First-principles data

a shorted capacitor of polar (Pca21) Hf0.5Zr0.5O2 (001) between W(110) electrodes, 8 cation planes thick, ordered alloy, bcc W strained to fit the film, abrupt single-domain model, polarization counted from cubic fluorite, polarized from bottom to top, with one O moved from the film's outermost layer into the electrode at the top interface, one per 79 Å², neutral cell by PBEsol with a finer k-mesh on r²SCAN+rVV10 geometries (remark: not checked against measurements; an unfinished lab check has two electrodes in the wrong order) -> reaction energy for oxygen transfer from the film into the electrode 3.03 eV
T-phase (P42/nmc) Hf0.5Zr0.5O2 (112) film with 3 layers of metal ions and vacuum on both sides, indexed on a 3.6 × 3.6 × 5.2 Å cell, Hf and Zr in alternate planes, bare, held to its symmetry by HSE06 on r²SCAN+rVV10 geometries (remark: not checked against measurements; keeps its phase only while its symmetry is held; the k-mesh can miss a band edge) -> E_ea relative to the bulk conduction-band edge (mean of both sides) 1.30 eV
thermal ALD of IrAl on Al/Ir-terminated IrAl(110) from Ir(EtCp)(cod), then Al(C2H5)3, doses: 10 Pa for 2 s then 100 Pa for 10 s, with 5 s purges, cod: 1,5-cyclooctadiene by a mean-field microkinetic model on r²SCAN+rVV10//rev-vdW-DF2 (worse than guessing on published processes) (remark: this model missed its lab check; the model has no sink for the precursor's carbon, so any that stays limits growth; no growth of IrAl, with solid C favoured; that may be false, as this functional puts deposition too far uphill; not yet steady) -> net Al GPC at 200 °C 0.00 atoms/nm², net Ir GPC at 200 °C 0.0054 atoms/nm², net Al GPC at 300 °C 0.066 atoms/nm², net Ir GPC at 300 °C 0.00 atoms/nm², net Al GPC at 400 °C 0.0061 atoms/nm², net Ir GPC at 400 °C 0.00 atoms/nm²
polar orthorhombic (Pca21) HfO2 with Si on 6.25% of the cation sites, (001) film at -1% biaxial strain, one quasi-random Hf30Si2O64 cell by r2SCAN meta-GGA (remark: not checked against measurements) -> calculated electronic band gap (counting any defect levels) 4.9 eV
(101)-oriented α-cristobalite SiO2 with 4.9 single surface silanol groups per square nanometer, etch step (*NH)SiF3 + HF(g) + H2O(g) → *NH2 + H2O(g) + SiF4(g) (HF breaking the last Si-N back bond, with H2O as the proton's relay), 1.63 nm² cell by transition-state theory on HSE06-D3(BJ)//r²SCAN+rVV10 with a CCSD(T) cluster correction (remark: r2SCAN+rVV10 missed its lab check on barriers; a lower path may exist) -> log base 10 of the per-second reaction rate constant of the adsorbed species at 25 °C -5.9, log base 10 of the per-second reaction rate constant of the adsorbed species at 250 °C 1.3, log base 10 of the per-second reaction rate constant of the adsorbed species at 600 °C 5.0
H out-diffusion at the Ru(0001) surface, 1.7 H atoms/nm², from its most stable site up to 2.15 Å deep to that on the surface, no tunneling by r²SCAN+rVV10 + harmonic transition-state theory on rescaled rev-vdW-DF2 geometries and vibrations (remark: almost no barrier, so only a formal rate) -> common logarithm of the first-order rate constant (s⁻¹) at 200 °C 12.8, common logarithm of the first-order rate constant (s⁻¹) at 300 °C 12.9, common logarithm of the first-order rate constant (s⁻¹) at 400 °C 12.9
gas-phase reaction CH3NNH → CH3NN + H by optB88-vdW//PBE0-D3(BJ) (remark: not checked against measurements) -> ΔH_r(T = 298 K) 265.7 kJ mol⁻¹
SiH3Cl adsorbed at the Si-terminated (011) face of MnP-structured RhSi, with axes b < a < c by optB88-vdW//rev-vdW-DF2 (remark: the same calculation in rev-vdW-DF2 missed its lab check on binding energies; some starts fell apart, so it may be short-lived) -> ΔG_ads (harmonic approximation, 200 °C, 10 Pa) 0.60 eV, ΔG_ads (harmonic approximation, 300 °C, 10 Pa) 0.84 eV, ΔG_ads (harmonic approximation, 400 °C, 10 Pa) 1.07 eV